Calculated properties

| compound | symmetry | functional | per-atom electron population of the occupied Cl(3p) states | occupied Cl 3p band centre relative to the VBM [eV] |
|---|---|---|---|---|
| InPbNaCl₆ | No. 163 | r2SCAN+rVV10 | 5.5 | -1.62 |